Q: What does r²SCAN+rVV10 give for jeppeite (K2Ti6O13) (space group C2/m)?
A: The total magnetic moment per atom is 0.00 μB per atom.

Task: estimate the r2SCAN result for Cs2OsWO8 (space group I-42m).
Answer: total magnetic moment per atom 0.00 μB per atom

Q: What does rev-vdW-DF2 give for LiOH·H2O (space group Pma2)?
A: The total magnetic moment per atom is 0.00 μB per atom.

Q: What does r²SCAN+rVV10 give for RbSnCl2F (space group Cmcm)?
A: The total magnetic moment per atom is 0.00 μB per atom.

Q: What does r²SCAN+rVV10 give for K3SeF (space group Pnma)?
A: The total magnetic moment per atom is 0.00 μB per atom.

Q: What does PBEsol give for Mg3Pd3GeSb2 (space group Imm2)?
A: The total magnetic moment per atom is 0.00 μB per atom.

Q: What does HSE06+D3 give for BiSI (space group Pmmn)?
A: The total magnetic moment per atom is 0.00 μB per atom.

Q: What does r2SCAN give for Ba3GeS4 (space group R3m)?
A: The total magnetic moment per atom is 0.00 μB per atom.

Task: estimate the r²SCAN+rVV10 result for InTa2S4 (indium tantalum sulfide) (space group Pmm2).
Answer: total magnetic moment per atom 0.00 μB per atom

Q: What does PBE0 give for BaCaNH (space group R3m)?
A: The total magnetic moment per atom is 0.00 μB per atom.

Task: estimate the r²SCAN+rVV10 result for alpha-HC(NH2)2SnI3 (space group Amm2).
Answer: total magnetic moment per atom 0.00 μB per atom

Task: estimate the r2SCAN result for antiperovskite Fe3SnN.
Answer: total magnetic moment per atom 1.31 μB per atom